| Crystal | Case | Functional | Remark | Result |
|---|---|---|---|---|
| gas-phase reaction Zr(MeCp)Et3 → Zr(MeCp)HEt2 + C2H4 | - | ωB97M-V//PBE0-D3(BJ) | not checked against measurements | enthalpy change of the reaction at 298 K 100.6 kJ mol⁻¹; reaction free energy at 298 K and 1 bar 59 kJ mol⁻¹; reaction free energy at 500 K and 1 bar 28 kJ mol⁻¹; reaction free energy at 700 K and 1 bar -3 kJ mol⁻¹ |
| face-centered cubic Rh | Ga–vacancy pair, lowest-energy structure on the migration pathway | DFT (r2SCAN) | the same calculation in PBEsol missed its lab check | defect relaxation volume -4.5 Å³ |
| lone scandium atom on a free-standing one-layer 1H-WS2 membrane with a small pore of two neighbouring missing S columns | - | HSE06+rVV10 on r2SCAN+rVV10 geometries | not checked against measurements | out-of-plane migration barrier through the layer from the landing site 3.12 eV |
| gaseous TeMe(NHMe) | name: methyl(methylamido)tellurium | ωB97M-V//ωB97X-D3(BJ) | the ion is at best metastable | Te 5p character of the excess-electron orbital in the relaxed anion 72 %; N 2p character of the excess-electron orbital in the relaxed anion 18 %; fraction of the excess-electron orbital not spanned by the occupied free-atom shells at the anion equilibrium geometry 5 %; root-mean-square radius of the excess electron's orbital at the optimized anion geometry 2.1 angstrom |